[r²SCAN] rhombohedral Li2GeTeO6 (space group R3): G-modulus = 39 GPa, modulus of elasticity in tension = 103 GPa
[r²SCAN] MoAu2 (space group Immm): calculated bandgap energy = 0.00 eV